r²SCAN predicts that BaZrTeO6 (P-31c) has a highest polar longitudinal frequency of 706 cm-1.
r2SCAN and r2SCAN+rVV10 predicts that ZrOTe (P4/nmm) has a highest polar longitudinal frequency of 605 cm-1.
r²SCAN predicts that MgTi2O5 (C2/c) has a highest polar longitudinal frequency of 891 cm-1.
r²SCAN gives čejkaite (Na4UO2(CO3)3) (Cc) a highest polar longitudinal frequency of 1648 cm-1.
r2SCAN and r2SCAN+rVV10 predicts that Cd3Te2S (P3m1) has a highest polar longitudinal frequency of 284 cm-1.
r2SCAN+U and HSE06 gives beta-NiUO4 a highest polar longitudinal frequency of 781 cm-1.
r2SCAN and r2SCAN+rVV10 gives Ag2CdGeTe2Se2 (C2) a highest polar longitudinal frequency of 270 cm-1.
r2SCAN and HSE06 predicts that La13Gd3O24 (C2) has a highest polar longitudinal frequency of 561 cm-1.
r2SCAN+U and HSE06 predicts that BiNi2InO6 (R3) has a highest polar longitudinal frequency of 617 cm-1.
r2SCAN and r2SCAN+rVV10 gives KBaPS4 (Pnma) a highest polar longitudinal frequency of 590 cm-1.
r²SCAN gives Ba2SeO5 (I4mm) a highest polar longitudinal frequency of 830 cm-1.
r2SCAN and HSE06 predicts that Gd2CuO4 (Cmce) has a highest polar longitudinal frequency of 637 cm-1.